We ran transition-state theory on r2SCAN+rVV10 (no better than guessing on published processes) on the initial uptake of RuO4 after the inhibitor 3-hexyne (100 Pa; a layer with a one-molecule gap in each cell wherever it stays) on bare ruthenium(0001) versus amorphous SiO2, OH coverage 4.1 nm⁻² (precursor at 10 Pa) (remark: this method missed its lab check on sticking probabilities; first steps on ideal surfaces, not a film's selectivity; one patch of a glass that a learned potential made; the limits are for a further step that takes 1 s or no time; the slab has a lower form; this approach missed its lab check on selectivity; uptake on Ru(0001) may be too high) and found that its lower limit of log10 of the uptake rate on Ru(0001) over that on SiO2 (150 °C) is 11.3, its lower limit of log10 of the uptake rate on Ru(0001) over that on SiO2 (250 °C) is 10.0, its lower limit of log10 of the uptake rate on Ru(0001) over that on SiO2 (350 °C) is 9.1, its upper limit of log10 of the uptake rate on Ru(0001) over that on SiO2 (150 °C) is 23.4, its upper limit of log10 of the uptake rate on Ru(0001) over that on SiO2 (250 °C) is 22.0 and its upper limit of log10 of the uptake rate on Ru(0001) over that on SiO2 (350 °C) is 21.1.